| formula | system | functional | Mn-H bond length of the newly formed bond in the product [Å] |
|---|---|---|---|
| silanol-terminated SiO₂(101) in the α-cristobalite structure, α_OH = 4.9 OH/nm² (single silanols only) | reaction O-Mn(EtCp)* + H2 → O-MnH* + EtCpH (co-reactant's ligand exchange; following O-H* + Mn(EtCp)2 → O-Mn(EtCp)* + EtCpH; the grafted Mn is bonded to one O and one OH of the surface), 1.63 nm² surface cell | r²SCAN+rVV10 | 1.68 |